First-principles data

Within PBEsol, wurtzite-type AlN with Sc substituting 25% of the cations in c-axis-oriented columns (unstrained Al36Sc12N48 supercell) is found to have a static dielectric constant perpendicular to c at fixed strain of 9.64 and an ε∥(0) for E ∥ c at fixed strain of 12.54. wurtzite AlN co-doped with Ca (8.33% of cation sites) and Si (8.33% of cation sites) (fully relaxed, single Al40Ca4Si4N48 SQS) was studied in r2SCAN, where its static dielectric constant perpendicular to c at fixed strain equals 8.41 and its ε∥(0) for E ∥ c at fixed strain equals 9.96. Within r2SCAN, Cd-doped wurtzite ZnO with Cd on 25% of cation sites ((0001) film, -1% biaxial strain, one Zn36Cd12O48 SQS) (remark: not checked against measurements) is found to have a static dielectric constant perpendicular to c at fixed strain of 9.61 and an ε∥(0) for E ∥ c at fixed strain of 10.45. Within LDA, wurtzite ZnO co-doped with Na (8.33% of cation sites) and Al (8.33% of cation sites) (fully relaxed, single Zn40Na4Al4O48 SQS) (remark: not checked against measurements) is found to have a static dielectric constant perpendicular to c at fixed strain of 9.11 and an ε∥(0) for E ∥ c at fixed strain of 9.97. La-doped wurtzite Al0.67Sc0.33N with La on 8.33% of cation sites ((0001) film, -1% biaxial strain, one Al28Sc16La4N48 SQS) was studied in LDA (remark: not checked against measurements), where its static dielectric constant perpendicular to c at fixed strain equals 11.76 and its ε∥(0) for E ∥ c at fixed strain equals 15.47. Within r2SCAN+rVV10, wurtzite AlN co-doped with Mg (8.33% of cation sites) and Si (8.33% of cation sites) ((0001) film, +2% biaxial strain, one Al40Mg4Si4N48 SQS) (remark: not checked against measurements) is found to have a static dielectric constant perpendicular to c at fixed strain of 8.34 and an ε∥(0) for E ∥ c at fixed strain of 9.71. wurtzite AlN co-doped with Ca (4.17% of cation sites) and Sn (4.17% of cation sites) (fully relaxed, single Al44Ca2Sn2N48 SQS) was studied in r2SCAN, where its static dielectric constant perpendicular to c at fixed strain equals 8.15 and its ε∥(0) for E ∥ c at fixed strain equals 9.74. Within r2SCAN+rVV10, Sc-doped wurtzite GaN with Sc on 29.2% of cation sites (fully relaxed, single Ga34Sc14N48 SQS) (remark: not checked against measurements) is found to have a static dielectric constant perpendicular to c at fixed strain of 10.52 and an ε∥(0) for E ∥ c at fixed strain of 12.70. Within r2SCAN, Sc-doped wurtzite GaN with Sc on 50% of cation sites (fully relaxed, single Ga24Sc24N48 SQS) (remark: not checked against measurements) is found to have a static dielectric constant perpendicular to c at fixed strain of 11.15 and an ε∥(0) for E ∥ c at fixed strain of 15.33. wurtzite-type GaN with Sc substituting 33.3% of the cations in c-axis-oriented columns (unstrained Ga32Sc16N48 supercell) was studied in r2SCAN+rVV10 (remark: not checked against measurements), where its static dielectric constant perpendicular to c at fixed strain equals 10.68 and its ε∥(0) for E ∥ c at fixed strain equals 12.65. Y-doped wurtzite AlN with Y on 16.7% of cation sites ((0001) film, +2% biaxial strain, one Al40Y8N48 SQS) was studied in PBEsol (remark: not checked against measurements), where its static dielectric constant perpendicular to c at fixed strain equals 10.01 and its ε∥(0) for E ∥ c at fixed strain equals 12.89. B-doped wurtzite GaN with B on 25% of cation sites (fully relaxed, single Ga36B12N48 SQS) was studied in PBEsol (remark: not checked against measurements), where its static dielectric constant perpendicular to c at fixed strain equals 10.30 and its ε∥(0) for E ∥ c at fixed strain equals 12.60. Within PBEsol, wurtzite AlN co-doped with Ca (16.7% of cation sites) and Hf (16.7% of cation sites) ((0001) film, -1% biaxial strain, one Al32Ca8Hf8N48 SQS) (remark: not checked against measurements) is found to have a static dielectric constant perpendicular to c at fixed strain of 10.19 and an ε∥(0) for E ∥ c at fixed strain of 12.78. Within HSE06, In-doped wurtzite Al0.75Sc0.25N with In on 12.5% of cation sites (fully relaxed, single Al30Sc12In6N48 SQS) is found to have a static dielectric constant perpendicular to c at fixed strain of 9.27 and an ε∥(0) for E ∥ c at fixed strain of 11.99. Within HSE06, wurtzite ZnO with Mg on 50% of the cation sites (stress-free, one quasi-random Zn24Mg24O48 cell) (remark: not checked against measurements) is found to have a static dielectric constant perpendicular to c at fixed strain of 6.58 and an ε∥(0) for E ∥ c at fixed strain of 7.66. Dy-doped wurtzite AlN with Dy on 33.3% of cation sites (fully relaxed, single Al32Dy16N48 SQS) was studied in r2SCAN+rVV10, where its static dielectric constant perpendicular to c at fixed strain equals 10.27 and its ε∥(0) for E ∥ c at fixed strain equals 13.25. wurtzite AlN co-doped with B (8.33% of cation sites) and Lu (8.33% of cation sites) (fully relaxed, single Al40B4Lu4N48 SQS) was studied in HSE06, where its static dielectric constant perpendicular to c at fixed strain equals 8.84 and its ε∥(0) for E ∥ c at fixed strain equals 10.41. Within HSE06, Gd-doped wurtzite GaN with Gd on 4.17% of cation sites (fully relaxed, single Ga46Gd2N48 SQS) (remark: not checked against measurements) is found to have a static dielectric constant perpendicular to c at fixed strain of 9.59 and an ε∥(0) for E ∥ c at fixed strain of 10.72. Within r2SCAN+rVV10, Y-doped wurtzite Al0.67Sc0.33N with Y on 8.33% of cation sites ((0001) film, -1% biaxial strain, one Al28Sc16Y4N48 SQS) (remark: not checked against measurements) is found to have a static dielectric constant perpendicular to c at fixed strain of 10.01 and an ε∥(0) for E ∥ c at fixed strain of 13.26. Within r2SCAN+rVV10, wurtzite AlN co-doped with Zn (16.7% of cation sites) and Ti (16.7% of cation sites) (fully relaxed, single Al32Zn8Ti8N48 SQS) is found to have a static dielectric constant perpendicular to c at fixed strain of 9.90 and an ε∥(0) for E ∥ c at fixed strain of 12.30. Within r2SCAN+rVV10, wurtzite AlN with Ca on 8.33% of the cation sites and Zr on 8.33% of the cation sites ((0001) film at +3% biaxial strain, one quasi-random Al40Ca4Zr4N48 cell) (remark: not checked against measurements) is found to have a static dielectric constant perpendicular to c at fixed strain of 9.60 and an ε∥(0) for E ∥ c at fixed strain of 12.38. wurtzite GaN co-doped with Sr (8.33% of cation sites) and Si (8.33% of cation sites) (fully relaxed, single Ga40Sr4Si4N48 SQS) was studied in HSE06 (remark: not checked against measurements), where its static dielectric constant perpendicular to c at fixed strain equals 10.16 and its ε∥(0) for E ∥ c at fixed strain equals 11.50. Within PBEsol, In-doped wurtzite GaN with In on 16.7% of cation sites (fully relaxed, single Ga40In8N48 SQS) (remark: not checked against measurements) is found to have a static dielectric constant perpendicular to c at fixed strain of 10.78 and an ε∥(0) for E ∥ c at fixed strain of 11.96. Within PBEsol, Gd-doped wurtzite AlN with Gd on 33.3% of cation sites ((0001) film, +3% biaxial strain, one Al32Gd16N48 SQS) (remark: not checked against measurements) is found to have a static dielectric constant perpendicular to c at fixed strain of 12.07 and an ε∥(0) for E ∥ c at fixed strain of 16.20.